{"formula": "K5NpO6 (potassium neptunium oxide)", "sg": "C2/m", "case": "neptunium-237 Mössbauer spectra", "xc": "r2SCAN", "isomer shift against NpAl2 (Np) [mm/s]": -80, "quadrupole coupling (Np) [mm/s]": -13.93, "field gradient Vzz (Np) [×10²¹ V/m²]": -7.12, "field gradient's asymmetry (Np)": 0.88}
{"formula": "C8H8CuN2O6", "sg": "P2_1/c", "xc": "r2SCAN+rVV10", "mean Bader charge (N) [e]": -1.33, "mean Bader charge (H) [e]": 0.26, "mean Bader charge (Cu) [e]": 1.29, "mean Bader charge (C) [e]": 0.83, "mean Bader charge (O) [e]": -1.22}
{"formula": "CuMg4O5 (copper magnesium oxide)", "sg": "I4/mmm", "xc": "r2SCAN+U", "site moments (Cu) [μB]": 0.69}
{"formula": "Cs3TlNp3Se8 (cesium thallium neptunium selenide)", "sg": "R-3m", "xc": "r2SCAN+rVV10", "electrons per atom (filled shells, Cs 5p)": 6.0, "band centre from the valence band top (filled shells, Cs 5p) [eV]": -9.04, "electrons per atom (filled shells, Tl 6s)": 1.6, "band centre from the valence band top (filled shells, Tl 6s) [eV]": -4.92, "electrons per atom (filled shells, Tl 6p)": 1.3, "electrons per atom (filled shells, Np 6d)": 2.1}
{"formula": "MnRhPdGe (manganese rhodium palladium germanide)", "sg": "I-4m2", "xc": "r2SCAN", "computed band gap [eV]": 0.00}
{"formula": "AgPS3", "sg": "C2/m", "xc": "r2SCAN shifted to the HSE06 gap", "computed onset above band gap [eV]": 0.33, "onset of direct absorption at 10 per μm [eV]": 3.42, "direct absorption at 589 nm [per μm]": 0.00, "efficiency of an ideal solar cell 0.5 μm thick by direct absorption [%]": 7.9}
{"formula": "YHf2Zn6 intermetallic", "sg": "P6/mmm", "xc": "r2SCAN", "interband ε2 (0.5 eV)": 61, "interband ε2 (0.75 eV)": 27, "interband ε2 (1 eV)": 17, "interband ε2 (1.25 eV)": 23, "interband ε2 (1.5 eV)": 26, "interband ε2 (2 eV)": 14}
{"formula": "LiBiHg2S4 (lithium bismuth mercury sulfide)", "sg": "I-42m", "xc": "r2SCAN+rVV10", "volume [Å³ per atom]": 25.6}
{"formula": "Ca6As3P", "sg": "P21/c", "xc": "r2SCAN+rVV10", "electron density of states mass [m_e]": 0.44, "effective density of conduction states at 300 K [per cm³]": 7.4e+18, "distance to the next conduction band [eV]": 0.00, "hole mass [m_e]": 1.2, "hole density of states mass [m_e]": 1.4, "effective density of valence states at 300 K [per cm³]": 4.2e+19}
{"formula": "Mg4Ni3Pd intermetallic", "sg": "R-3m", "xc": "r2SCAN", "field gradient Vzz (Pd) [×10²¹ V/m²]": -0.46, "field gradient's asymmetry (Pd)": 0.00, "quadrupole coupling size (Pd) [MHz]": 7.33, "highest NQR line (Pd) [MHz]": 2.20}
{"formula": "Zr10Al3Sb3 (zirconium aluminum antimonide)", "sg": "P-62m", "xc": "r2SCAN", "states at Fermi level with spin-orbit coupling [per eV per atom]": 0.46}
{"formula": "Nb2Pd intermetallic", "sg": "P4/nmm", "xc": "r2SCAN", "nearest neighbours (Nb–Pd) [Å]": 2.72, "nearest neighbours (Nb–Nb) [Å]": 2.82}
{"formula": "Ta6RhPd intermetallic", "sg": "Pm-3", "xc": "r2SCAN", "permittivity at 633 nm (ε1)": -2.0, "permittivity at 633 nm (ε2)": 37}
{"formula": "Zn4MnO5", "sg": "P3m1", "xc": "HSE06", "sizes of the largest moments within atomic spheres (Mn) [μB]": 3.98}
{"formula": "CoMn2RuN4", "sg": "P1", "xc": "r2SCAN", "elastic constant (C11) [GPa]": 159, "elastic constant (C12) [GPa]": 113, "elastic constant (C13) [GPa]": 79.5, "elastic constant (C22) [GPa]": 211, "elastic constant (C23) [GPa]": 123, "elastic constant (C33) [GPa]": 136}
{"formula": "Zr5NiRu4", "sg": "P4/mmm", "xc": "r2SCAN", "field gradient Vzz (Ni) [×10²¹ V/m²]": 3.73, "field gradient's asymmetry (Ni)": 0.00, "quadrupole coupling size (Ni) [MHz]": 14.6, "highest NQR line (Ni) [MHz]": 7.30}